Simulation summary

Calculations on Al(EtCp)(CH3)2 adsorbed on Al/Co-terminated CoAl(110) with rev-vdW-DF2 (remark: some starts fell apart, so it may be short-lived) yield a shortest bond from adsorbate Al to surface Co of 2.43 Å, a shortest bond from adsorbate Al to surface Al of 2.55 Å, a shortest bond from adsorbate C to surface Co of 2.04 Å, a shortest bond from adsorbate C to surface Al of 2.30 Å, a longest Al-C bond length within the adsorbate of 2.26 Å and a longest C-C bond length within the adsorbate of 1.53 Å. Calculations on Me3Al on the unpassivated Co(0001) surface (coverage 1.19 per nm², reacted: split into AlCH3 (on Co) and 2 × CH3 (on Co), 2 Al-C bonds opened) with vdW-DF2 yield a shortest bond from adsorbate Al to surface Co of 2.44 Å.